DFT results

Cr3SeI4Cl3 in P3m1 / r²SCAN+U+rVV10 / mean atomic volume: 28.5 Å3/atom
Li2MnSnBr6 in R3 / r²SCAN+U+rVV10 / mean atomic volume: 26.3 Å3/atom
K3Na3MgCl8 in R-3m / r²SCAN+rVV10 / mean atomic volume: 26.4 Å3/atom
FrNa2P in Pmmn / r²SCAN+rVV10 / mean atomic volume: 31.9 Å3/atom
Ca3Ag2InAl6 in R-3m / r2SCAN / mean atomic volume: 20.8 Å3/atom
NiPtGeO6 in P-31c / r²SCAN+U / mean atomic volume: 10.2 Å3/atom
Ba2In2Ge in C2/m / r2SCAN / mean atomic volume: 35.4 Å3/atom
Sr4Pd2Ga3 in C2/m / r2SCAN / mean atomic volume: 27.5 Å3/atom
Pd6Cu5Zn in Cmmm / r2SCAN / mean atomic volume: 13.3 Å3/atom
C17H19NO2S in Cc / r²SCAN+rVV10 / mean atomic volume: 9.2 Å3/atom
LaRhGe2Si in I4mm / r2SCAN / mean atomic volume: 19.2 Å3/atom
La5Sc4Si4 in I4/m / r2SCAN / mean atomic volume: 26.6 Å3/atom
LuCdSn in I4/mmm / r2SCAN / mean atomic volume: 24.2 Å3/atom
KTi3S6 in R-3 / r2SCAN / mean atomic volume: 24.3 Å3/atom
ScRuPdGa in F-43m / r2SCAN / mean atomic volume: 15.1 Å3/atom
Na2U2VS6 in C2/m / r2SCAN / mean atomic volume: 23.6 Å3/atom
ScZr5Ni6 in Immm / r2SCAN / mean atomic volume: 16.2 Å3/atom
Sr5IrSnN2 in P4/mmm / r²SCAN+rVV10 / mean atomic volume: 27.6 Å3/atom
Sr3BiO6 in P21/c / r2SCAN / mean atomic volume: 16.1 Å3/atom
Zn2AsAt in I-42d / r²SCAN+rVV10 / mean atomic volume: 27.9 Å3/atom
LaNiBi in F-43m / r2SCAN / mean atomic volume: 25.1 Å3/atom
Rb2PbCdCl6 in Fm-3m / r²SCAN+rVV10 / mean atomic volume: 31.3 Å3/atom
MgNi2Zn in Fm-3m / r2SCAN / mean atomic volume: 12.4 Å3/atom
Sc2SnSb in Cmcm / r2SCAN / mean atomic volume: 24.7 Å3/atom